{"compound": "orthorhombic NbTiHfN3", "space_group": "Imm2", "system": "(010)-oriented surface, 8.7 Å film", "method": "PET-OMat-S (machine-learned potential)", "γ_surf [J/m^2]": 1.14}
{"compound": "orthorhombic Pb4SSeTe2", "space_group": "Pmm2", "system": "neutral Pb vacancy defect (site 3 of 4), 32-atom cell, from the pure elements", "method": "PET-OMat-S (machine-learned potential)", "formation energy E_f [eV]": 1.76}
{"compound": "trigonal GeSi11", "space_group": "P3m1", "system": "neutral Ge interstitial, 48-atom cell, Si-rich", "method": "PW91", "remark": "doubtful: it includes the strain energy of another functional's geometry", "formation energy E_f [eV]": 2.68}
{"compound": "rhombohedral TaGaC2", "space_group": "R3m", "system": "neutral Ta vacancy defect, 28-atom cell, from the pure elements", "method": "rSCAN", "remark": "doubtful: it includes the strain energy of another functional's geometry", "formation energy E_f [eV]": 8.97}
{"compound": "rhombohedral GeSi5N8", "space_group": "R-3m", "system": "neutral Si vacancy defect (4-fold site), 28-atom cell", "method": "PBE", "average outward movement of the atoms coordinating the defect site [angstrom]": 0.204, "maximum atomic displacement in the host lattice [angstrom]": 0.238}
{"compound": "Mo3Te5Se", "system": "sheet", "method": "PBEsol", "mean nearest-neighbor separation [angstrom]": 2.621, "z_max − z_min of the atomic positions [angstrom]": 3.678, "a-axis lattice constant [angstrom]": 5.968, "mean nearest-neighbour (NN) distance of tellurium for a coordination number of 3 [angstrom]": 2.700, "mean nearest-neighbour (NN) distance of selenium for a coordination number of 3 [angstrom]": 2.521}
{"compound": "orthorhombic PtSi", "system": "(001)-oriented surface, 12.0 Å film", "method": "PBE", "electron work function [eV]": 4.71, "observed": "PtSi (Pnma): work function 5.4 eV (300 K)"}
{"compound": "FeB-type LaSi", "space_group": "Pnma", "system": "In substituting for Si, 25% In", "method": "PBEsol", "N(E) within ~0.4 eV of EF [states/eV per atom]": 0.859}